First-principles data

At the PBEsol level, TiHfN2 [R3m] shows a lowest ω_opt(Γ) (< 0 if imaginary) of 139.5 cm^-1, a phonon contribution to the basal-plane electrical resistivity at 300 K of 22.13 μΩ·cm, a c-axis resistivity due to electron-phonon scattering at 300 K of 24.04 μΩ·cm, an EPC constant λ of 0.455 and an average distance an electron travels between collisions at 300 K of 5.896 nm.